DFT results

Formula; Symmetry; Case; Method; Remark; Result
CuV2O6; P-1; -1.6% biaxial strain in the (001) plane; hybrid DFT (HSE06); -; average volume per atom 13 Å^3/atom
Rh₂CoBi; I4/mmm, No. 139; -; hybrid DFT (HSE06); doubtful: it relaxed to a cell whose proportions differ from the given one's by over 8%; "D(E) averaged from about 0.2 eV below to about 0.2 eV above E_F 0.272 states/eV per atom; spin polarization near the Fermi level 5.66 %; largest on-site spin moment 2.382 μB"
CuAs₂O₆; P1̄, No. 2; -2.4% uniaxial deformation along [010], cell otherwise fixed; HSE06+D3; -; net spin moment 0.1 μB per atom
Ca₂Rh; I4/mcm, No. 140; -; PET-OMat-S (machine-learned potential); -; bulk elastic modulus 43 GPa
Ti₃TaRu₃Co; P4mm, No. 99; -; hybrid DFT (HSE06); -; net spin moment 0.2 μB per atom
Li₃AsO₄; P4̄3n, No. 218; (001) plane strained biaxially by -3%; PBE0-1/3; -; "onset of the high-absorption region (α ≥ 10/μm) 8.542 eV; R at 589 nm 5.475 %; refractive index at 589 nm 1.611; Im(ñ) at 589 nm 0.000; refractive index at 193 nm 1.747; Im(ñ) at 193 nm 0.000"
Zr₃NiLiCuAl₃; P6̄2c, No. 190; at 6 GPa; DFT (r2SCAN); -; average volume per atom 16 Å^3/atom
SnTe; Pnma, No. 62; +5.4% shear, axes [010] and [001]; r²SCAN+rVV10; -; "strain energy 9.870 meV per atom; τ 1.803 GPa"